{"compound": "BeAsH", "space_group": "Pmc21", "method": "r²SCAN", "occupation n_4s per As atom": 1.4, "normalized first moment of the occupied As 4s projected density of states about the VBM [eV]": -11.18, "occupation n_4p per As atom": 3.3, "normalized first moment of the occupied As 4p projected density of states about the VBM [eV]": -3.28, "occupation n_1s per H atom": 1.0, "normalized first moment of the occupied H 1s projected density of states about the VBM [eV]": -5.47}
{"compound": "SrCrO4", "space_group": "I41/amd", "method": "r²SCAN", "m*_DOS (electrons) [m_e]": 1.5, "Nc at room temperature [cm^-3]": 4.6e+19, "E_CB2 − E_CB1 [eV]": 0.30, "valence-band hole effective mass [m_e]": 5.6, "DOS effective mass m*_DOS (holes) [m_e]": 7.2, "effective density of states in the valence band at room temperature [cm^-3]": 4.9e+20}
{"compound": "ZrCo6Al5", "space_group": "Cmmm", "method": "r²SCAN", "first-neighbor distance r(Co–Al) [Å]": 2.47, "first-neighbor distance r(Zr–Co) [Å]": 2.56}
{"compound": "In3Ga7Sn2", "space_group": "P2/m", "method": "r²SCAN", "interband imaginary permittivity ε″ at 0.5 eV": 197, "interband imaginary permittivity ε″ at 0.75 eV": 121, "interband imaginary permittivity ε″ at 1 eV": 76, "interband imaginary permittivity ε″ at 1.25 eV": 51, "interband imaginary permittivity ε″ at 1.5 eV": 36, "interband imaginary permittivity ε″ at 2 eV": 23}
{"compound": "Rb3PbCr2Cl9", "space_group": "C2", "method": "r2SCAN+U+rVV10", "CBM effective mass [m_e]": 1.20}
{"compound": "LiErW2O8", "space_group": "P2/c", "method": "r²SCAN", "m*_DOS (electrons) [m_e]": 5.3, "Nc at room temperature [cm^-3]": 3.1e+20, "E_CB2 − E_CB1 [eV]": 0.00, "valence-band hole effective mass [m_e]": 3.5, "DOS effective mass m*_DOS (holes) [m_e]": 4.2, "effective density of states in the valence band at room temperature [cm^-3]": 2.2e+20}
{"compound": "Mg30CoFeO32", "space_group": "P4/mmm", "method": "HSE", "largest sphere-integrated Fe moment magnitude [μ_B]": 3.47, "largest sphere-integrated Co moment magnitude [μ_B]": 2.62}
{"compound": "ScZrCoRu", "space_group": "F-43m", "method": "r²SCAN", "occupation n_3d per Sc atom": 1.9, "centroid of the occupied Sc 3d PDOS (EF = 0) [eV]": -2.14, "occupation n_4d per Zr atom": 3.1, "centroid of the occupied Zr 4d PDOS (EF = 0) [eV]": -2.42, "occupation n_3d per Co atom": 7.8, "centroid of the occupied Co 3d PDOS (EF = 0) [eV]": -1.97}